ScTi3N4 in Cmmm
functional: r2SCAN+DMFT at 600 K with no U on the anions, paramagnetic, from the conductivity under 0.5 eV
ħω_p (DMFT, σ(ω) integrated from 0 to 0.5 eV): 6.33 eV

Mn6AlGe in P4/mmm, no. 123
functional: r2SCAN+DMFT at 600 K with a fixed double counting, paramagnetic, from the conductivity under 0.5 eV
ħω_p (DMFT, σ(ω) integrated from 0 to 0.5 eV): 3.62 eV